First-principles data

crystal & symmetry & functional & result \\
\hline
La2Mn2Ni15 & R-3m & DFT (r2SCAN) & magnetisation 0.69 T; spin polarisation at Fermi level -58 % \\
Mn3Zn22 & C2/m & DFT (r2SCAN) & magnetisation 0.12 T; spin polarisation at Fermi level -5 % \\
MgFeIrO6 & P-31c & r2SCAN+U & magnetisation 0.38 T; spin polarisation at Fermi level -85 % \\
KEu(SeO3)2 & C2/c & DFT (r2SCAN) & magnetisation 0.43 T \\
K2Pu3O8(SeO3)2 & P-1 & DFT (r2SCAN) & magnetisation 0.20 T \\
NaMnI4 & C2/m & r2SCAN+U+rVV10 & magnetisation 0.22 T; spin polarisation at Fermi level 90 % \\
Li4(O2)3 & Cc & DFT (r2SCAN) & magnetisation 0.25 T; spin polarisation at Fermi level -100 % \\
K3La2CeTe6 & C2/m & r2SCAN+rVV10 & magnetisation 0.025 T \\